Calculated properties

1. CuSnO(AsO4) (C2/c, #15): r2SCAN ρ_calc 5.30 g/cm³
2. bismuth chromium fluoride (BiCrF5) (C2/c, #15): r2SCAN+U ρ_calc 5.13 g/cm³
3. strontium zinc tantalum oxide (Sr2ZnTaO6) (C2/m, #12): r2SCAN ρ_calc 6.82 g/cm³
4. Ca-Cu-Zn compound Ca3CuZn8 (R3m, #160): r2SCAN ρ_calc 5.42 g/cm³
5. BaGeF4 (P4/nmm, #129): r2SCAN+rVV10 ρ_calc 5.14 g/cm³
6. magnesium ruthenium oxide (MgRuO4) (Pnc2, #30): r2SCAN ρ_calc 4.97 g/cm³
7. VOF (vanadium(III) oxyfluoride) (Ama2, #40): r2SCAN+U ρ_calc 4.33 g/cm³; vs expt.: VOF (rutile, P42/mnm): density 4.41 g/cm³ (X-ray density, X-ray cell)
8. strontium zirconium vanadium oxide (Sr2ZrVO6) (P-1, #2): r2SCAN+U ρ_calc 5.41 g/cm³
9. CsCl-type neptunium arsenide (Pm-3m, #221): r2SCAN (remark: elastically unstable) ρ_calc 11.3 g/cm³
10. Ba4La2Ti3Nb2O18 (R-3m, #166): r2SCAN ρ_calc 6.22 g/cm³
11. magnesium platinum niobium oxide (MgPtNbO6) (P42nm, #102): r2SCAN ρ_calc 6.74 g/cm³
12. V-Ir-Zn compound VIr2Zn2 (Cmmm, #65): r2SCAN (remark: elastically unstable) ρ_calc 13.1 g/cm³
13. Ba2Au6ZnSi (Fm-3m): r2SCAN ρ_calc 10.5 g/cm³
14. C10H14CoN8O2 (C2/m, #12): r2SCAN+rVV10 ρ_calc 1.60 g/cm³
15. CaCuMgF6 (P-31c): r2SCAN (remark: elastically unstable) ρ_calc 3.52 g/cm³
16. NaFe(SeO3)2 (Pnma, #62): r2SCAN+U ρ_calc 4.12 g/cm³
17. rubidium cobalt oxide (Rb2Co2O3) (Pnma, #62): r2SCAN+U ρ_calc 3.92 g/cm³